Formula  Symmetry  Method  Result
vanadium boride (V$_{2}$B$_{3}$)  Cmcm  r²SCAN  elastic modulus c$_{44}$ 262 GPa; elastic modulus c$_{55}$ 269 GPa; elastic modulus c$_{66}$ 242 GPa
C$_{14}$H$_{18}$CuN$_{4}$O$_{14}$  P$\bar{1}$  r2SCAN+rVV10  elastic modulus c$_{44}$ 14.7 GPa; elastic modulus c$_{55}$ 7.2 GPa; elastic modulus c$_{66}$ 5.5 GPa; elastic modulus c$_{14}$ 0.4 GPa; elastic modulus c$_{15}$ 0.5 GPa; elastic modulus c$_{16}$ 3.5 GPa
barium cobalt oxide (Ba$_{2}$Co$_{9}$O$_{14}$)  R$\bar{3}$  r2SCAN+U  elastic modulus c$_{15}$ 0.4 GPa
lanthanum hafnium niobium nitride (LaHfNbN$_{3}$)  P2$_{1}$/m  r²SCAN  elastic modulus c$_{46}$ -9.9 GPa
C$_{13}$H$_{14}$MnNO$_{3}$  C2  r2SCAN+rVV10  elastic modulus c$_{46}$ 0.7 GPa
SiP$_{2}$O$_{7}$  P2$_{1}$/c  r²SCAN  elastic modulus c$_{46}$ 1.5 GPa
Ca2Mg12Ga7  P-3  r²SCAN  elastic modulus c$_{11}$ 99.7 GPa; elastic modulus c$_{12}$ 21.6 GPa; elastic modulus c$_{13}$ 37.9 GPa; elastic modulus c$_{33}$ 43.0 GPa; elastic modulus c$_{44}$ 35.7 GPa; elastic modulus c$_{14}$ -3.5 GPa
Zr$_{5}$MoRu$_{4}$ intermetallic  P4/mmm  r²SCAN  elastic modulus c$_{11}$ 330 GPa; elastic modulus c$_{12}$ 120 GPa; elastic modulus c$_{13}$ 104 GPa; elastic modulus c$_{33}$ 337 GPa; elastic modulus c$_{44}$ 63.5 GPa; elastic modulus c$_{66}$ 64.5 GPa